Task: estimate the r2SCAN on r2SCAN+rVV10 geometries result for a surface Ru atom (bonded to 9 Ru, and to N of the adsorbate; 0.1 Å above the adsorbate-free surface's top heavy atom) beside intact adsorbed MeNH2 on pristine ruthenium (0001) substrate (surface concentration Γ = 0.99 nm⁻²).
Answer: Bader charge of Ru (ground state) 0.11 e and Bader charge of Ru (with the core hole, counting its charge) -0.18 e